Relaxed structures from a DFT study of these cases:
- C on O's site with added H near the interface of amorphous HfO2 on amorphous InGaZnO4
- C on O's site near the interface of amorphous HfO2 on amorphous InGaZnO4

They can include metastable forms and reference structures, such as a clean host or a free molecule. Learned potentials proposed many of the starting structures, and made any amorphous part.

A periodic cell (CGa20HHf40In20O159Zn20, charge +1), relaxed in r2SCAN:
261
Lattice="11 0 0 0 11 0 0 0 26.3517" pbc="T T T"
O 7.832 1.019 0.049
O 6.053 8.38 0.178
In 1.787 9.36 0.177
O 4.528 5.652 0.377
O 5.167 0.086 0.48
Ga 0.956 4.405 0.697
O 3.447 8.251 0.726
In 9.429 2.236 0.808
O 10.481 5.682 0.899
Zn 5.25 2.05 0.974
O 0.305 8.047 1.111
O 7.634 9.778 1.568
O 7.236 5.528 1.714
In 1.963 1.115 1.843
Zn 7.042 7.645 1.766
In 9.723 9.638 1.837
O 0.786 10.405 1.79
O 1.969 5.496 1.922
In 4.811 9.587 1.867
Zn 7.245 0.624 2.034
O 1.02 3.026 2.1
In 3.816 6.552 2.075
O 3.716 2.213 2.221
Ga 9.056 5.557 2.229
O 6.667 2.503 2.276
Ga 0.681 6.782 2.386
O 8.903 7.512 2.351
O 9.245 0.942 2.606
O 9.283 3.686 2.577
Zn 2.852 3.824 2.887
Zn 6.238 4.286 2.873
O 5.326 7.779 2.942
O 3.181 10.498 2.899
O 1.932 7.859 3.298
O 4.481 4.878 3.399
O 5.846 10.929 3.377
O 10.54 5.885 3.553
Ga 1.464 9.826 3.564
Zn 4.249 1.015 3.725
Zn 8.136 2.505 3.761
In 0.104 3.864 3.829
O 10.438 9.485 3.865
O 1.256 0.785 4.135
O 7.671 6.019 4.548
In 10.179 0.526 4.556
In 9.261 7.58 4.565
O 1.953 4.201 4.806
O 7.451 8.722 4.828
Ga 6.889 10.41 4.785
O 6.785 3.294 4.973
In 5.868 7.301 4.965
Ga 2.187 7.655 5.133
O 8.167 0.725 5.233
O 10.128 2.693 5.2
O 3.788 2.007 5.367
O 3.681 6.727 5.432
O 1.893 9.441 5.436
In 3.985 4.463 5.452
Ga 7.335 4.808 5.89
Zn 5.56 2.067 6.034
O 0.871 6.691 6.003
In 2.069 0.685 6.126
O 5.934 0.053 6.247
O 5.679 5.492 6.306
C 10.543 7.301 6.345
O 10.924 0.003 6.517
Zn 0.058 9.126 6.655
Zn 1.581 5.003 6.763
O 5.352 8.294 6.845
Ga 10.541 2.91 6.985
Ga 7.764 0.907 7.109
O 8.328 4.856 7.443
Zn 4.356 6.674 7.377
Ga 4.952 9.97 7.408
O 3.33 4.713 7.502
O 1.089 1.992 7.587
O 10.968 4.545 7.622
Ga 9.813 6.046 7.647
O 3.218 10.638 7.617
O 6.487 2.178 7.703
O 9.159 2.071 7.857
H 6.718 7.351 7.913
O 8.523 10.469 7.981
In 10.396 0.347 8.561
O 7.356 7.276 8.647
O 0.641 9.466 8.765
In 7.732 3.463 8.945
O 5.767 10.421 8.987
Ga 2.403 10.026 9.202
Zn 1.909 2.334 9.251
O 4.444 6.487 9.259
In 7.547 9.248 9.302
Zn 5.439 1.379 9.41
Ga 4.039 4.565 9.364
O 10.207 6.627 9.412
O 3.862 2.692 9.527
O 6.015 4.486 10.029
Ga 10.886 8.286 10.032
O 3.596 8.886 9.991
O 2.074 0.473 10.223
O 7.106 1.953 10.292
O 2.539 5.323 10.398
O 10.078 0.934 10.48
In 6.278 6.581 10.472
Ga 3.112 7.119 10.644
O 9.282 9.056 10.577
O 8.881 3.951 10.691
Ga 9.584 5.657 10.848
O 6.438 8.726 11.037
O 1.336 2.728 11.059
O 1.359 7.884 11.085
Ga 4.873 9.798 11.093
O 4.998 0.617 11.25
In 8.265 0.685 11.401
Zn 0.655 0.584 11.633
In 3.373 1.804 11.583
O 8.116 6.465 11.59
Zn 6.811 3.403 11.707
Ga 1.722 4.367 11.804
O 4.575 6.721 11.914
O 10.951 5.142 11.959
O 3.507 3.769 12.373
In 9.848 3.217 12.516
In 8.57 8.438 12.531
O 0.225 9.916 12.582
O 4.204 9.366 12.769
O 7.898 2.163 12.923
Ga 4.488 5.176 12.888
Ga 1.016 8.297 12.97
O 8.026 10.484 13.024
O 10.731 1.527 13.248
O 6.225 4.536 13.189
O 2.552 0.92 13.286
O 1.98 6.652 13.44
O 10.351 7.451 13.362
Zn 5.497 8.191 13.466
O 1.123 3.889 13.662
Zn 7.743 5.821 13.768
O 7.222 7.65 13.866
O 9.337 4.602 14.037
Zn 10.229 10.682 13.976
Zn 3.26 10.27 14.146
Hf 0.182 5.714 14.162
Hf 1.42 2.066 14.486
Hf 7.399 0.962 14.644
O 4.258 5.504 14.722
O 1.826 8.82 14.731
O 5.642 2.24 15.074
Hf 2.978 7.103 15.256
O 4.693 8.197 15.304
Hf 5.664 4.223 15.403
O 8.939 10.861 15.41
O 0.648 0.285 15.53
O 8.412 2.347 15.744
O 6.067 10.815 15.725
O 2.868 2.578 15.844
O 7.316 5.227 15.761
O 1.631 5.641 15.837
O 10.177 6.011 15.948
O 0.087 2.759 15.954
O 3.329 10.708 16.043
Hf 9.178 4.251 16.229
Hf 4.513 1.235 16.52
Hf 9.985 1.136 16.588
Hf 5.833 9.014 16.749
Hf 1.312 9.715 16.71
O 7.523 8.049 16.922
O 2.409 7.836 17.131
O 10.81 8.251 17.139
O 5.343 4.245 17.329
Hf 1.759 3.333 17.478
Hf 0.606 6.403 17.459
O 10.886 4.327 17.656
O 10.474 10.592 17.847
O 5.094 7.385 17.895
O 5.85 1.45 18.029
O 8.31 4.586 18.002
Hf 6.764 6.091 18.11
Hf 9.043 8.748 18.134
O 9.338 1.982 18.319
O 3.462 2.246 18.257
O 2.252 10.249 18.348
O 5.104 9.905 18.504
O 2.119 5.121 18.555
O 7.97 10.399 18.578
O 1.021 1.98 18.686
Hf 3.557 8.479 18.989
Hf 5.214 3.197 19.131
O 8.132 7.16 19.176
Hf 9.843 3.788 19.323
O 10.608 6.094 19.334
Hf 9.662 0.43 19.65
Hf 6.31 0.238 19.733
Hf 2.553 0.828 19.67
O 5.855 5.27 19.675
O 1.679 7.748 19.678
O 9.989 8.859 19.987
O 6.843 2.481 20.145
O 4.554 1.258 20.366
Hf 1.412 5.744 20.377
O 0.499 0.153 20.619
O 8.668 4.787 20.581
O 4.284 7.584 20.643
O 2.993 9.904 20.607
O 0.451 4.017 20.743
O 9.671 2.213 20.794
O 4.151 3.826 20.76
O 8.107 0.164 20.934
Hf 9.286 6.724 20.897
Hf 0.813 9.1 21.026
O 2.27 1.975 21.378
O 5.98 9.918 21.439
Hf 4.713 5.704 21.544
Hf 7.545 3.513 21.707
O 0.197 7.02 21.756
O 7.901 7.841 21.845
Hf 0.385 2.23 21.867
O 2.583 5.923 21.989
Hf 4.184 9.216 22.231
Hf 4.125 2.321 22.282
O 6.552 5.202 22.254
Hf 7.888 9.789 22.402
O 2.095 8.682 22.606
O 10.056 9.551 22.58
O 4.024 0.208 22.83
O 6.16 2.384 22.847
O 9.015 5.698 22.888
O 5.096 7.401 23.088
O 4.193 4.284 23.172
O 8.674 2.95 23.298
Hf 1.574 6.949 23.441
O 0.62 0.818 23.454
O 0.382 3.398 23.529
Hf 7.3 6.719 23.529
O 8.508 0.126 24.007
O 7.261 8.736 24.146
O 3.256 2.133 24.257
Hf 9.703 4.448 24.36
Hf 10.39 10.443 24.358
O 6.121 0.266 24.552
Hf 7.267 1.996 24.573
O 0.136 6.039 24.615
O 3.944 9.269 24.557
O 2.999 6.343 24.726
Hf 4.133 0.26 24.843
O 5.952 5.824 24.825
O 0.62 8.664 24.878
Hf 1.197 2.095 24.99
Hf 4.058 4.317 25.125
O 8.538 6.326 25.295
Hf 4.645 7.419 25.265
O 5.577 2.986 25.649
O 8.26 3.589 25.682
Hf 7.252 10 25.802
O 10.762 0.875 25.906
Hf 10.2 7.313 25.866
O 9.308 9.274 25.932
O 10.791 3.399 25.979
O 2.312 3.693 25.998
O 2.39 0.431 26.097
Zn 6.96 4.973 26.241

A periodic cell (CGa20HHf40In20O159Zn20, charge +3), relaxed in r2SCAN:
261
Lattice="11 0 0 0 11 0 0 0 26.3517" pbc="T T T"
O 7.819 1.046 0.037
In 1.781 9.374 0.147
O 5.991 8.429 0.175
O 4.499 5.652 0.391
O 5.148 0.122 0.482
Ga 0.941 4.405 0.703
In 9.433 2.26 0.764
O 3.407 8.257 0.767
O 10.476 5.699 0.939
Zn 5.199 2.076 0.951
O 0.251 8.108 1.134
Zn 6.903 7.528 1.631
O 7.618 9.822 1.571
O 7.118 5.456 1.734
In 9.711 9.79 1.732
In 1.93 1.17 1.809
O 0.774 10.42 1.831
O 1.908 5.525 1.919
In 4.812 9.601 1.857
Zn 7.195 0.666 1.982
O 0.919 3.029 2.086
Ga 8.962 5.527 2.088
In 3.774 6.547 2.083
O 8.779 7.465 2.113
O 3.685 2.259 2.217
O 6.63 2.534 2.262
Ga 0.625 6.811 2.368
O 9.266 0.967 2.54
O 9.252 3.743 2.616
Zn 2.832 3.845 2.915
Zn 6.074 4.253 2.938
O 3.196 10.526 2.889
O 5.29 7.784 2.966
O 1.891 7.85 3.341
O 5.809 10.991 3.349
O 4.41 4.977 3.517
Ga 1.537 9.851 3.514
O 10.442 6.09 3.644
Zn 4.223 1.075 3.725
Zn 8.055 2.561 3.725
In 0.045 3.999 3.817
O 10.278 9.462 3.929
O 1.257 0.769 4.111
In 9.022 7.704 4.204
In 10.179 0.698 4.471
O 1.908 4.26 4.613
Ga 6.864 10.504 4.74
O 7.681 6.162 4.752
O 7.377 8.8 4.827
O 6.741 3.357 4.939
In 5.795 7.326 4.996
O 8.157 0.816 5.16
O 10.183 2.785 5.23
Ga 2.164 7.674 5.155
O 3.738 2.025 5.394
O 1.776 9.435 5.397
In 3.676 4.575 5.608
O 3.606 6.795 5.627
Ga 7.239 4.817 5.936
In 2.066 0.696 6.104
Zn 5.508 2.15 6.061
Zn 10.794 9.22 6.064
O 5.932 0.113 6.226
O 5.572 5.473 6.34
O 0.811 6.766 6.274
O 10.87 0.046 6.423
C 10.692 7.285 6.531
O 5.421 8.315 6.881
Ga 10.637 2.952 7.002
Ga 7.793 0.945 7.054
O 8.313 4.817 7.435
Ga 4.974 10.005 7.378
Zn 4.431 6.739 7.492
O 1.133 1.966 7.59
O 3.209 10.593 7.558
O 6.539 2.217 7.678
O 3.294 4.677 7.703
O 9.227 2.059 7.818
O 10.94 4.569 7.794
Ga 9.693 6.022 7.778
H 6.965 7.171 7.892
O 8.506 10.45 7.892
In 10.398 0.268 8.49
Zn 1.587 4.961 8.545
O 7.578 7.203 8.644
O 0.637 9.435 8.751
In 7.851 3.388 8.966
O 5.778 10.418 8.968
Ga 2.405 9.961 9.149
Zn 2.055 2.157 9.23
In 7.551 9.231 9.248
O 4.544 6.419 9.338
Zn 5.531 1.339 9.43
Ga 4.278 4.476 9.397
O 10.339 6.634 9.45
O 3.977 2.627 9.537
O 3.635 8.837 9.917
O 6.135 4.448 10.045
Ga 10.922 8.354 10.104
O 2.172 0.394 10.227
O 7.198 1.896 10.291
O 2.439 5.333 10.257
O 10.148 0.886 10.414
In 6.359 6.56 10.537
O 9.27 9.063 10.565
O 8.972 3.948 10.679
Ga 3.159 7.125 10.667
Ga 9.658 5.656 10.884
O 1.433 2.691 10.991
O 6.444 8.688 10.966
O 1.416 7.89 11.106
Ga 4.887 9.773 11.061
O 5.073 0.584 11.276
In 8.371 0.628 11.401
Zn 0.706 0.556 11.599
In 3.45 1.774 11.608
O 8.192 6.463 11.601
Zn 6.841 3.336 11.73
Ga 1.756 4.314 11.794
O 4.577 6.694 11.91
O 0.022 5.109 11.963
O 3.587 3.84 12.176
In 9.857 3.195 12.535
O 0.218 9.88 12.549
In 8.636 8.432 12.563
O 4.201 9.329 12.73
O 7.943 2.127 12.91
Ga 4.526 5.176 12.923
Ga 1.058 8.284 12.995
O 8.043 10.453 13.02
O 10.788 1.505 13.192
O 6.257 4.518 13.174
O 2.604 0.912 13.288
O 10.401 7.412 13.349
O 2.027 6.629 13.449
Zn 5.523 8.22 13.477
O 1.222 3.854 13.643
Zn 7.777 5.805 13.788
O 7.235 7.63 13.829
O 9.386 4.588 14.027
Zn 10.278 10.682 13.978
Zn 3.303 10.243 14.146
Hf 0.242 5.676 14.169
Hf 1.451 2.032 14.5
Hf 7.416 0.942 14.645
O 4.282 5.471 14.739
O 1.85 8.808 14.724
O 5.654 2.227 15.069
Hf 3.005 7.088 15.274
O 4.711 8.194 15.295
Hf 5.702 4.202 15.421
O 8.966 10.862 15.398
O 0.657 0.273 15.515
O 8.42 2.344 15.734
O 7.354 5.213 15.732
O 6.081 10.802 15.719
O 2.889 2.569 15.841
O 1.659 5.615 15.849
O 0.096 2.762 15.925
O 10.207 6 15.931
O 3.34 10.697 16.034
Hf 9.198 4.246 16.232
Hf 4.522 1.224 16.52
Hf 9.997 1.141 16.59
Hf 1.314 9.705 16.715
Hf 5.842 9.011 16.761
O 7.527 8.04 16.919
O 2.411 7.834 17.128
O 10.812 8.247 17.135
O 5.379 4.264 17.34
Hf 1.772 3.343 17.473
Hf 0.607 6.399 17.46
O 10.89 4.32 17.655
O 10.478 10.592 17.842
O 5.09 7.386 17.894
O 5.853 1.455 18.027
O 8.317 4.603 17.997
Hf 6.763 6.096 18.131
Hf 9.045 8.752 18.132
O 9.339 1.991 18.308
O 3.469 2.258 18.253
O 2.257 10.25 18.341
O 5.101 9.911 18.503
O 2.121 5.126 18.559
O 7.966 10.401 18.565
O 1.027 1.972 18.654
Hf 3.555 8.483 18.989
Hf 5.212 3.204 19.133
O 8.123 7.176 19.186
Hf 9.834 3.802 19.325
O 10.603 6.099 19.33
Hf 9.655 0.437 19.644
Hf 6.304 0.245 19.727
Hf 2.545 0.837 19.661
O 5.857 5.277 19.695
O 1.675 7.754 19.673
O 9.985 8.862 19.987
O 6.837 2.495 20.147
O 4.549 1.268 20.366
Hf 1.404 5.751 20.375
O 0.493 0.161 20.61
O 8.664 4.807 20.588
O 4.278 7.596 20.649
O 2.979 9.909 20.604
O 0.447 4.021 20.734
O 9.667 2.218 20.783
O 4.143 3.838 20.758
O 8.096 0.168 20.922
Hf 9.272 6.75 20.9
Hf 0.812 9.11 21.013
O 2.26 1.982 21.373
O 5.96 9.934 21.443
Hf 4.697 5.715 21.546
Hf 7.519 3.549 21.701
O 0.187 7.029 21.757
Hf 0.374 2.247 21.857
O 7.876 7.856 21.853
O 2.568 5.937 21.994
Hf 4.16 9.227 22.224
Hf 4.112 2.331 22.272
O 6.532 5.231 22.276
Hf 7.857 9.802 22.393
O 2.075 8.694 22.611
O 10.03 9.564 22.579
O 3.999 0.217 22.835
O 6.145 2.404 22.851
O 9 5.735 22.895
O 5.056 7.433 23.11
O 4.17 4.293 23.164
O 8.661 2.984 23.284
Hf 1.543 6.96 23.432
O 0.606 0.837 23.454
O 0.372 3.421 23.521
Hf 7.285 6.74 23.551
O 8.484 0.165 23.995
O 7.244 8.763 24.157
O 3.248 2.157 24.271
Hf 10.372 10.462 24.33
Hf 9.682 4.485 24.353
Hf 7.274 2.006 24.542
O 6.093 0.295 24.553
O 0.114 6.07 24.643
O 3.878 9.285 24.599
O 2.965 6.332 24.735
Hf 4.105 0.273 24.84
O 5.93 5.861 24.844
O 0.587 8.69 24.883
Hf 1.175 2.121 24.976
Hf 4.001 4.332 25.108
O 8.523 6.35 25.312
Hf 4.598 7.425 25.255
O 5.577 3.064 25.672
O 8.25 3.605 25.683
Hf 7.223 10.034 25.792
O 10.754 0.891 25.922
Hf 10.159 7.349 25.879
O 9.286 9.325 25.919
O 10.773 3.438 25.958
O 2.295 3.679 26.022
O 2.366 0.446 26.113
Zn 6.787 4.829 26.257

A periodic cell (CGa20HHf40In20O159Zn20, charge +4, net moment 1 μB), relaxed in r2SCAN:
261
Lattice="11 0 0 0 11 0 0 0 26.3517" pbc="T T T"
O 7.83 1.039 0.031
O 6.008 8.414 0.167
In 1.782 9.363 0.168
O 4.515 5.644 0.387
O 5.161 0.106 0.47
Ga 0.947 4.398 0.703
In 9.438 2.256 0.776
O 3.424 8.251 0.751
O 10.477 5.686 0.936
Zn 5.211 2.064 0.952
O 0.259 8.095 1.138
Zn 6.91 7.52 1.637
O 7.615 9.818 1.568
O 7.131 5.451 1.739
In 9.71 9.775 1.743
In 1.936 1.161 1.813
O 0.775 10.411 1.832
O 1.916 5.52 1.913
In 4.825 9.596 1.859
Zn 7.209 0.661 1.991
O 0.926 3.021 2.082
Ga 8.973 5.52 2.099
In 3.782 6.541 2.08
O 8.789 7.465 2.109
O 3.694 2.251 2.209
O 6.641 2.527 2.259
Ga 0.633 6.801 2.374
O 9.274 0.949 2.535
O 9.258 3.728 2.617
Zn 2.842 3.838 2.912
Zn 6.083 4.247 2.941
O 3.2 10.52 2.881
O 5.296 7.779 2.963
O 1.899 7.844 3.338
O 5.812 10.987 3.349
O 4.416 4.972 3.512
Ga 1.544 9.847 3.515
O 10.439 6.077 3.637
Zn 4.226 1.071 3.723
Zn 8.058 2.56 3.737
In 0.054 3.986 3.816
O 10.279 9.453 3.93
O 1.26 0.763 4.108
In 9.021 7.699 4.205
In 10.18 0.69 4.47
O 1.916 4.258 4.607
O 7.68 6.157 4.745
Ga 6.863 10.501 4.745
O 7.376 8.797 4.828
O 6.739 3.358 4.942
In 5.796 7.324 4.998
O 8.155 0.816 5.157
O 10.186 2.777 5.228
Ga 2.173 7.671 5.153
O 3.736 2.018 5.39
O 1.781 9.431 5.395
In 3.683 4.574 5.603
O 3.615 6.793 5.622
Ga 7.239 4.819 5.937
In 2.067 0.692 6.103
Zn 5.503 2.149 6.062
Zn 10.801 9.213 6.059
O 5.935 0.11 6.234
O 5.574 5.471 6.345
O 0.823 6.758 6.269
O 10.868 0.039 6.418
C 10.703 7.278 6.525
O 5.42 8.313 6.888
Ga 10.639 2.946 7
Ga 7.787 0.948 7.051
O 8.311 4.828 7.438
Ga 4.971 10.004 7.383
Zn 4.428 6.736 7.494
O 1.128 1.955 7.595
O 3.206 10.593 7.561
O 6.531 2.219 7.679
O 3.299 4.676 7.702
O 9.221 2.063 7.813
O 10.944 4.561 7.797
Ga 9.708 6.012 7.767
H 6.928 7.204 7.902
O 8.497 10.457 7.9
In 10.394 0.271 8.481
Zn 1.593 4.956 8.539
O 7.537 7.218 8.659
O 0.633 9.442 8.753
In 7.848 3.39 8.955
O 5.761 10.415 8.985
Ga 2.401 9.966 9.149
Zn 2.05 2.156 9.234
O 4.528 6.42 9.345
In 7.543 9.243 9.258
Zn 5.525 1.343 9.432
Ga 4.278 4.475 9.394
O 10.314 6.642 9.446
O 3.971 2.629 9.544
O 3.627 8.838 9.922
O 6.128 4.454 10.049
Ga 10.912 8.357 10.097
O 2.182 0.397 10.236
O 7.192 1.905 10.285
O 2.423 5.339 10.261
O 10.147 0.898 10.405
In 6.349 6.569 10.523
O 9.265 9.072 10.573
O 8.948 3.962 10.683
Ga 3.147 7.128 10.666
Ga 9.635 5.67 10.882
O 1.421 2.69 10.999
O 6.44 8.698 10.993
O 1.401 7.891 11.105
Ga 4.878 9.784 11.055
O 5.078 0.591 11.293
In 8.369 0.641 11.384
Zn 0.7 0.575 11.586
In 3.451 1.779 11.609
O 8.17 6.469 11.617
Zn 6.847 3.362 11.716
Ga 1.741 4.32 11.788
O 4.57 6.701 11.923
O 0 5.119 11.964
O 3.574 3.844 12.177
In 9.847 3.213 12.528
In 8.604 8.441 12.556
O 0.243 9.91 12.559
O 4.173 9.327 12.723
O 7.938 2.145 12.899
Ga 4.52 5.171 12.921
Ga 1.047 8.302 12.986
O 8.08 10.477 13.021
O 10.771 1.52 13.195
O 6.258 4.532 13.187
O 2.609 0.937 13.305
O 10.384 7.435 13.348
Zn 5.487 8.18 13.424
O 2.006 6.647 13.451
O 1.207 3.878 13.642
Zn 7.766 5.834 13.801
O 7.213 7.659 13.854
O 9.366 4.6 14.037
Zn 10.248 10.691 13.959
Zn 3.282 10.256 14.124
Hf 0.218 5.698 14.161
Hf 1.423 2.051 14.483
Hf 7.421 0.967 14.621
O 4.259 5.455 14.74
O 1.842 8.818 14.74
O 5.649 2.233 15.045
Hf 2.977 7.077 15.263
O 4.722 8.13 15.292
Hf 5.706 4.208 15.404
O 8.958 10.876 15.402
O 0.659 0.287 15.527
O 8.405 2.36 15.735
O 6.086 10.811 15.673
O 2.862 2.57 15.842
O 7.342 5.243 15.773
O 0.071 2.776 15.922
O 1.644 5.621 15.852
O 10.196 6.017 15.934
O 3.38 10.685 16.022
Hf 9.21 4.248 16.222
Hf 4.489 1.257 16.483
Hf 9.989 1.148 16.588
Hf 5.86 9.038 16.661
Hf 1.304 9.712 16.704
O 7.519 8.044 16.934
O 2.41 7.833 17.139
O 10.81 8.262 17.143
O 5.35 4.189 17.316
Hf 1.767 3.36 17.472
Hf 0.597 6.407 17.468
O 10.889 4.335 17.647
O 10.478 10.603 17.849
O 5.083 7.506 17.947
O 5.794 1.346 18.034
O 8.33 4.606 18.003
Hf 6.859 6.071 18.121
Hf 9.051 8.772 18.148
O 9.338 2.003 18.31
O 3.453 2.264 18.254
O 2.278 10.28 18.321
O 5.159 9.846 18.489
O 2.119 5.143 18.561
O 7.976 10.42 18.604
O 1.01 2.008 18.677
Hf 3.46 8.517 19.021
Hf 5.195 3.189 19.136
O 8.143 7.169 19.187
Hf 9.865 3.802 19.334
O 10.601 6.093 19.338
Hf 9.664 0.457 19.649
O 5.855 5.277 19.639
Hf 2.532 0.859 19.672
O 1.632 7.774 19.687
Hf 6.349 0.26 19.802
O 9.975 8.874 19.997
O 6.84 2.462 20.12
O 4.546 1.262 20.366
Hf 1.408 5.761 20.388
O 0.496 0.172 20.614
O 8.659 4.79 20.573
O 4.249 7.602 20.646
O 2.979 9.924 20.6
O 9.669 2.233 20.792
O 4.16 3.836 20.754
O 0.452 4.034 20.75
Hf 9.283 6.72 20.923
O 8.123 0.189 20.963
Hf 0.765 9.127 21.066
O 2.262 1.998 21.381
O 5.981 9.932 21.439
Hf 4.705 5.72 21.543
Hf 7.535 3.52 21.697
O 0.186 7.021 21.772
O 7.893 7.846 21.85
Hf 0.377 2.255 21.877
O 2.576 5.936 21.999
O 6.545 5.213 22.247
Hf 4.162 9.217 22.235
Hf 4.117 2.328 22.285
Hf 7.885 9.785 22.408
O 2.084 8.69 22.613
O 10.069 9.555 22.578
O 4.009 0.212 22.829
O 6.155 2.391 22.833
O 9.007 5.715 22.885
O 5.077 7.413 23.09
O 4.181 4.29 23.159
O 8.665 2.976 23.29
Hf 1.551 6.956 23.45
O 0.614 0.835 23.455
O 0.383 3.421 23.532
Hf 7.29 6.723 23.546
O 8.504 0.142 23.999
O 7.256 8.749 24.152
O 3.262 2.149 24.273
Hf 9.686 4.48 24.368
Hf 10.387 10.46 24.356
O 6.107 0.289 24.543
Hf 7.275 2.005 24.553
O 0.12 6.062 24.648
O 3.915 9.27 24.565
O 2.979 6.327 24.734
Hf 4.117 0.259 24.841
O 5.938 5.843 24.834
O 0.599 8.678 24.89
Hf 1.188 2.113 24.985
Hf 4.013 4.327 25.107
O 8.531 6.334 25.299
Hf 4.616 7.417 25.256
O 5.587 3.05 25.665
O 8.255 3.6 25.689
Hf 7.231 10.027 25.794
O 10.768 0.878 25.923
Hf 10.162 7.339 25.887
O 9.294 9.315 25.924
O 10.779 3.423 25.96
O 2.302 3.678 26.016
O 2.377 0.43 26.108
Zn 6.794 4.827 26.265
